First-principles data

crystal; system; method; remark; result
amorphous Al2O3 with 7.2×10¹⁴ OH/cm²; inhibitor layer of butanoic acid (bound by nPrCOOH + OH* → C4H7O2* + H2O), lateral cell area: 1.11 nm²; rev-vdW-DF2//r²SCAN+rVV10; "r2SCAN+rVV10 missed its lab check on layers' densities and losses; one patch of a glass that a learned potential made; the slab has a lower form"; saturation packing density, limited by available sites or by a loss of over 1.0 eV in energy gain relative to the first molecule 4.5 molecules per nm²
indium(III) nitride; Cu_i; DD-RSH-CAM; -; "minimum Cu–N interatomic distance in charge state +2 1.99 Å; minimum Cu–N interatomic distance in charge state +1 2.08 Å"
bare Ru(0001); "reaction [CH3S]* + Ru(tmm)(CO)3 → [CH3S]Ru(tmm)(CO)2* + CO (Ru(tmm)(CO)3 = tricarbonyl(trimethylenemethane)ruthenium) at a full inhibitor layer of methanethiol (bound by MeSH → CH3S* + ½ H2; 6.3 per nm²), less one molecule per cell,, 1.57 nm² cell, gas at 10 Pa"; transition-state theory on optB88-vdW//r²SCAN+rVV10; "not checked against measurements; a spectator ligand has slipped on or left its metal; from a constrained structure, not a true saddle; the product can fall back, so it assumes a further step that takes 1 s; the separated products may be too high; with estimated vibrations"; "log10 of the site-normalised net rate (s⁻¹) at 150 °C, parallel reactions not considered -7.5; log10 of the site-normalised net rate (s⁻¹) at 250 °C, parallel reactions not considered -6.0; log10 of the site-normalised net rate (s⁻¹) at 350 °C, parallel reactions not considered -5.0"
In-Zn-O in the amorphous phase (In:Zn at. ratio 5:1); "O atom (bonded to 3 In and 1 Zn; 3.10 Å from the defect) at interstitial H (charge -1; as H on metal; nearest metals In at 1.9 Å, In at 2.0 Å, In at 2.2 Å, In at 3.2 Å and Zn at 3.3 Å)"; DFT-r2SCAN; "not checked against measurements; a learned potential made the glass; usually not the lowest form at this charge; without the cell's charged background, about 0.2 eV higher per unit of positive charge; with the core hole its sign may differ"; "initial-state oxygen 1s core-electron binding energy minus its mean value in the film without defects -0.16 eV; initial-state chemical shift of the O 1s XPS binding energy from the same atom's defect-free value -0.19 eV"